Simulation summary

We ran HSE06 on r²SCAN geometries on an O atom (bonded to 2 In and 1 Zn; 1.92 Å from the defect) at interstitial H (charge +1; as a hydroxyl; nearest metals Zn at 2.3 Å, In at 2.7 Å, In at 2.7 Å, In at 2.8 Å and Zn at 3.0 Å) in a-InGaZnO4 cooled at a rate of 3 × 10¹² K/s (remark: such values missed their lab check; a learned potential made the glass) and found that its quadrupole coupling C_Q of ¹⁷O is 4.82 MHz.

We ran r²SCAN with semicore states on an O atom (bonded to 1 In, 1 Ga and 1 Zn at 1.83 to 2.03 Å) in amorphous phase of In-Ga-Zn-O with 4:2:3 cation stoichiometry (defect-free, quenched sample 4) (remark: such values missed their lab check; a learned potential made the glass) and found that its quadrupole coupling C_Q of ¹⁷O is 4.09 MHz.

When an O atom (bonded to 3 Ga; 2.59 Å from the defect) at interstitial H (charge -1; as H on metal; nearest metals Ga at 1.5 Å, Zn at 1.7 Å, Ga at 2.9 Å, Ga at 3.3 Å and Ga at 3.4 Å) in amorphous In-Ga-Zn oxide (In:Ga:Zn = 1:4:1) is calculated with DFT-r2SCAN (remark: such values missed their lab check; a learned potential made the glass; usually not the lowest form at this charge), the quadrupole coupling C_Q of ¹⁷O is 5.09 MHz and the field-gradient asymmetry η is 0.52.

When an O atom (neighbours Zn at 1.85 Å (which has 3 O), Zn at 1.90 Å (4 O), Zn at 1.94 Å (4 O); 2.81 Å from the defect) at an O vacancy (charge 0; the missing O was bonded to 1 In, 1 Ga and 1 Zn; nearest metals Ga at 1.7 Å, In at 1.8 Å, Zn at 2.5 Å, Zn at 3.3 Å and Zn at 3.5 Å) in amorphous phase of In-Ga-Zn-O with 1:3:6 cation stoichiometry is calculated with HSE06 on r²SCAN geometries (remark: such values missed their lab check; a learned potential made the glass), the quadrupole coupling C_Q of ¹⁷O is 4.57 MHz and the field-gradient asymmetry η is 0.57.

When an O atom (bonded to 1 In, 1 Ga and 2 Zn; 3.34 Å from the defect) at an O vacancy (charge 0; the missing O was bonded to 1 In, 1 Ga and 2 Zn; nearest metals Ga at 1.7 Å, In at 1.9 Å, Zn at 2.0 Å, Zn at 2.6 Å and Ga at 2.8 Å) in amorphous In-Ga-Zn oxide (In:Ga:Zn = 2:1:3) is calculated with HSE06 on r²SCAN geometries (remark: such values missed their lab check; a learned potential made the glass; it may ionize in a larger cell; the sign means little, as η is near 1), the quadrupole coupling C_Q of ¹⁷O is -3.74 MHz.

When an O atom (bonded to 1 In, 1 Ga and 2 Zn at 1.96 to 2.17 Å) in amorphous phase of In-Ga-Zn-O with 1:2:1 cation stoichiometry (defect-free, quenched sample 1) is calculated with r²SCAN with semicore states (remark: such values missed their lab check; a learned potential made the glass), the quadrupole coupling C_Q of ¹⁷O is 3.62 MHz.

We ran LAK on r²SCAN geometries on an O atom (bonded to 3 In and 1 Zn; 3.41 Å from the defect) at interstitial H (charge +1; as a hydroxyl; nearest metals In at 2.6 Å, In at 2.6 Å, In at 2.7 Å, In at 3.1 Å and In at 3.3 Å) in amorphous phase of In-Ga-Zn-O with 3:1:2 cation stoichiometry (remark: such values missed their lab check; a learned potential made the glass) and found that its quadrupole coupling C_Q of ¹⁷O is 3.78 MHz.

We ran LAK on r²SCAN geometries on an O atom (bonded to 1 In, 1 Ga and 1 Zn at 1.88 to 2.06 Å) in amorphous phase of In-Ga-Zn-O with 2:1:1 cation stoichiometry (defect-free, quenched sample 2) (remark: such values missed their lab check; a learned potential made the glass) and found that its quadrupole coupling C_Q of ¹⁷O is 3.44 MHz.